Computed values

ωB97M-V/C-PCM//B3LYP-D4 predicts that the aqueous cleavage of the In-O bond of In(OH)2(H2O)-OIn(OH)2(H2O) (a cluster model of In2O3) by oxalic acid (explicit solvation by 3 further H2O, 1 mol dm⁻³ etchant, mechanism in which the metal first coordinates the new ligand) (remark: this method missed its lab check; the change with temperature is unreliable; rough, as its top isn't a saddle; the metal has fewer neighbors than in many solids, so may react far more easily than its film; the metal may hold too few waters; ωB97M-V's barriers on metals are below measured ones; forms with a further bridge, which can be much lower, were left out) has a log10 of the Eyring rate constant per bond (s⁻¹) at 80 °C and 1 M etchant of 2.1.

ωB97M-V/C-PCM//B3LYP-D4 gives Si–Ge bond cleavage in Si(SiH$_3$)$_2$(OH)-GeH$_3$ (a cluster model of SiGe) by HF$_2$⁻ in aqueous solution (3 extra explicit H2O, [etchant] = 1 M, associative pathway) (remark: this method missed its lab check; the change with temperature is unreliable; rough, as its top isn't a saddle; ωB97M-V's barriers for Ge and SiGe are far above those from measured etch rates) a log10 of the Eyring rate constant per bond (s⁻¹) at 80 °C and 1 M etchant of 2.5.

PBE0-D3(BJ)/SMD//B3LYP-D4 predicts that Si–O bond cleavage in the silicon oxynitride cluster model SiF$_3$-OSi(NH$_2$)$_3$ by HF together with H$_3$O⁺ in aqueous solution (3 extra explicit H2O, [preassociated etchant] = 1 M, associative mechanism) (remark: this method missed its lab check; the change with temperature is unreliable) has a log10 of the per-bond transition state theory rate in s⁻¹ at 80 °C with 1 M preformed etchant complex of 7.0.

ωB97M-V/C-PCM//B3LYP-D4 gives the aqueous cleavage of the Si-C bond of SiF3-CH3 (a cluster model of a low-k organosilicate) by OH⁻ (no further explicit waters, etchant at 1 mol/L, associative path) (remark: this method missed its lab check; the change with temperature is unreliable; with so few waters the separated reactants lie too high, so the etchant seems too reactive) a log10 of the Eyring rate constant per bond (s⁻¹) at 80 °C and 1 M etchant of -9.8.

PBE0-D3(BJ)/SMD//B3LYP-D4 predicts that the aqueous oxidation of the Si-H bond of Si(OSiH3)(SiH3)2-H (a cluster model of silicon's native oxide) by peracetic acid (3 further explicit waters, etchant at 1 mol/L, multistep oxidation) (remark: this method missed its lab check; the change with temperature is unreliable) has a log10 of the Eyring rate constant per bond (s⁻¹) at 80 °C and 1 M etchant of -2.4.

LC-ωPBE-D3(BJ)/SMD//B3LYP-D4 predicts that the aqueous cleavage of the Si-O bond of Si(OH)2F-OSi(OH)3 (a cluster model of SiO2) by HF2⁻ with NH4⁺ (3 further explicit waters, etchant at 1 mol/L, its parts already together, associative path) (remark: this method missed its lab check; the change with temperature is unreliable) has a log10 of the per-bond transition state theory rate in s⁻¹ at 80 °C with 1 M preformed etchant complex of 3.6.

LC-ωPBE-D3(BJ)/SMD//B3LYP-D4 gives water attack on Si(OH)F$_2$-OH with Si–O bond rupture under aqueous conditions (3 additional explicit water molecules, pure water, associative mechanism) (remark: this method missed its lab check; the change with temperature is unreliable; a lower path may exist) a per-bond log10 TST rate (rate in s⁻¹) in water alone at T = 80 °C of 1.8 and a per-bond log10 TST rate (rate in s⁻¹) in water alone at T = 160 °C of 2.3.

PBE0-D3(BJ)/SMD//B3LYP-D4 predicts that the breaking of the Ti-O bond in a cluster model of TiO$_2$, Ti(OH)$_3$-OTi(OH)$_3$, by HF with H$_3$O⁺ participation in the aqueous phase (microsolvated by 3 additional H2O, c(preassociated etchant) = 1 mol/L, entering ligand first adds to the metal center) (remark: this method missed its lab check; the change with temperature is unreliable; the metal has fewer neighbors than in many solids, so may react far more easily than its film; the metal may hold too few waters; ωB97M-V's barriers on metals are below measured ones; forms with a further bridge, which can be much lower, were left out) has a log10 of the per-bond transition state theory rate in s⁻¹ at 80 °C with 1 M preformed etchant complex of 5.7.

PBE0-D3(BJ)/SMD//B3LYP-D4 gives the aqueous cleavage of the Si-H bond of Si(OH)-H on an edge of a ten-atom cage cut from silicon and capped with H, as on a (100) face (a cluster model of silicon) by HF2⁻ (3 further explicit waters, etchant at 1 mol/L, associative path) (remark: this method missed its lab check; the change with temperature is unreliable) a log10 of the Eyring rate constant per bond (s⁻¹) at 80 °C and 1 M etchant of 0.4.

ωB97M-V/C-PCM//B3LYP-D4 gives the aqueous cleavage of the Si-N bond of Si(NH2)3-N(SiH3)2 (a cluster model of silicon nitride) by HF2⁻ (3 further explicit waters, etchant at 1 mol/L, associative path) (remark: this method missed its lab check; the change with temperature is unreliable; probably overstates the barrier, as another protonated group would leave first; ωB97M-V's Si-N barriers are far below those from measured etch rates) a log10 of the Eyring rate constant per bond (s⁻¹) at 80 °C and 1 M etchant of -2.5.

ωB97M-V/C-PCM//B3LYP-D4 predicts that the aqueous cleavage of the Si-O bond of SiF2-O in the ring SiF2O(SiH2O)4 (a cluster model of SiO2) by HF (3 further explicit waters, etchant at 1 mol/L, associative path) (remark: this method missed its lab check; the change with temperature is unreliable) has a log10 of the Eyring rate constant per bond (s⁻¹) at 80 °C and 1 M etchant of 4.3.

LC-ωPBE-D3(BJ)/SMD//B3LYP-D4 predicts that the aqueous cleavage of the Ge-O bond of GeF3-OGe(OH)3 (a cluster model of GeO2) by HF with H3O⁺ (3 further explicit waters, etchant at 1 mol/L, its parts already together, associative path) (remark: this method missed its lab check; the change with temperature is unreliable) has a log10 of the per-bond transition state theory rate in s⁻¹ at 80 °C with 1 M preformed etchant complex of 6.1.